DFT results

r2SCAN ΔSCF on r2SCAN+rVV10 geometries run on bare (10-10) facet of hexagonal wurtzite ZnO, surface Zn atom (bonded to 3 O, and to Br of the adsorbate; level with the adsorbate-free surface's top heavy atom; Zn-O 1.94 to 2.08 Å, Zn-adsorbate Br 2.43 Å) beside reacted HBr (split into Br (on Zn) and H (on O)), at a coverage of 0.75/nm² (remark: its lab check passed, but had no case like this; its calibration, in a metal, may not carry over; other products may be lower) finished: Zn 2p3/2 core-level binding energy (CLBE, from the surface's pre-adsorption vacuum level, aligned to one measured peak) = 1026.99 eV